[RPBE] Mg at the (21-31) twin interface of hcp Ru, area per solute atom of 0.93 nm² (remark: the same calculation in r2SCAN missed its lab check): segregation energy from a substitutional site in bulk Ru (negative if bound) (most stable site) = -0.82 eV
[DFT (r2SCAN)] S at the Ru(0001)/TiN(111) coincidence interface with N-terminated TiN, substituting on the most open Ru site, one solute atom per 1.01 nm², matched at 16:13 surface cells, rotated by 13.9°, TiN strained by 0.3% and 0.3% (remark: not checked against measurements; an idealized interface, with no sites tried inside the TiN): segregation energy from a substitutional site in bulk Ru (negative if bound) = -0.23 eV